With r2SCAN meta-GGA, we obtain for a Ga atom (neighbours O at 1.86, 1.87 and 1.91 Å; nearest metal Zn at 3.03 Å; 2.13 Å from the defect) with the most spin in its sphere at an O vacancy holding one H (charge 0; as H on metal; the missing O was bonded to 1 In, 1 Ga and 1 Zn; nearest metals Ga at 2.1 Å, Zn at 2.2 Å, In at 2.2 Å, Zn at 3.3 Å and Zn at 3.5 Å) in amorphous indium gallium zinc oxide with an atomic ratio of In:Ga:Zn = 1:3:6 (remark: not checked against measurements; a learned potential made the glass; it may ionize in a larger cell; this method's Ga and In couplings were 30 to 70% too small in two measured radicals; the isotropic part lacks core polarization; this form is never the stable one in HSE06) a ⁶⁹Ga isotropic hyperfine coupling constant of 3758 MHz, a smallest-magnitude principal value of the ⁶⁹Ga hyperfine tensor of 3679 MHz, a principal value of A(⁶⁹Ga) with the second-largest magnitude of 3681 MHz and a largest-magnitude principal value of the ⁶⁹Ga hyperfine tensor of 3915 MHz.